First-principles data

B2GP-PLYP-D3(BJ)//ωB97X-D3(BJ) predicts that the gas-phase dissociative electron attachment e⁻ + TeH(hmds) → Te(hmds) + H⁻ (hmds: bis(trimethylsilyl)amido) (remark: not checked against measurements) has a minimum energy thermochemically required for the reaction at 0 K of 1.96 eV.

r2SCAN on HSE06 geometries predicts that Tc_Zr in m-ZrO2 (charge +1, spin 1, about C1 symmetry, nucleus: O with 1 Tc at 2.09 Å and 3 Zr at 2.19 to 2.34 Å, 2.09 Å from the atom with the most spin) has an eQV_zz/h at the ¹⁷O nucleus of -3.71 MHz and a Voronoi spin population of the atom of 0.055 electrons.